First-principles data

formula & system & theory & remark & Cu 2p3/2 binding energy (referenced to the Fermi level, calibrated to one measured line) [eV] & Cu 2p3/2 binding energy shift relative to the substrate peak [eV] \\
\hline
clean (111) surface of copper & surface Cu atom (bonded to H and 9 Cu, and to Si of the adsorbate; 0.1 Å above the adsorbate-free surface's top heavy atom) beside reacted SiH3(OH) (split into H3OSi (on Cu) and H (on Cu)), adsorbed at a surface density of 1.14 × 10¹⁴ per cm² & RPBE ΔSCF on r2SCAN+rVV10 geometries & its lab check passed, but had no case like this; other products may be lower & 933.00 & 0.19 \\